Computed values

Within WC, AlInGa2N2As2 (Pm) (1 + 1 superlattice) is found to have a mean atomic volume of 17.8 Å³/atom. ordered Hg<sub>0.5</sub>Zn<sub>0.5</sub>S (No. 186) was studied in PBEsol, where its orientationally averaged effective hole mass (harmonic average) equals 0.163 mₑ.